First-principles data

According to r2SCAN with HSE06 band edges, an oxygen substitutional on fluorine in ordered Ba0.25Sr0.75F2 (Pm-3m) (in the growth environment that most promotes this defect) has a formation energy at the VBM for charge state +3 of -0.33 eV and a formation energy at the VBM for charge state +1 of -0.45 eV. According to r2SCAN+rVV10 with HSE06 band edges, interstitial Ca in Ca2BiF (P21/c) (in the growth that favours it most) (remark: further charges may be stable) has a formation energy at the VBM for charge state +2 of -0.24 eV. According to r2SCAN with HSE06 band edges, a tungsten substitutional on niobium in Sc11Nb3O24 (P1) (Wyckoff site 1a, (x, y, z) = (0.61, 0.08, 0.78), atomic chemical potentials minimizing the defect formation energy) (remark: further charges may be stable) has a formation energy at the VBM for charge state +1 of -3.45 eV and a formation energy at the VBM for charge state 0 of 0.47 eV. At the r2SCAN with HSE06 band edges level, interstitial arsenic in TiAs2O7 (titanium pyroarsenate) (C2/c) (in the growth environment that most promotes this defect) (remark: further charges may be stable) shows a formation energy at the VBM for charge state +1 of 0.41 eV.